We ran mBEEF on Cu4SiGeSe6 (space group Cm) (remark: doubtful: it includes the strain energy of another functional's geometry) and found that its mixing energy relative to Cu₂GeSe₃ and Cu₂SiSe₃ in the Imm2 structure is -1.672 meV atom⁻¹.